La2Pt2In (No. 127), Al(In) center, 1 out of 6
functional: PBEsol
density of states within about 0.4 eV of the Fermi energy: 0.625 states/eV per atom